First-principles data

Formula	Space group	Method	Maximum magnitude of the atomic-sphere moment μ(Cu) [Bohr magnetons]
Rb2SrCuF6	I4/mmm, no. 139	HSE	0.84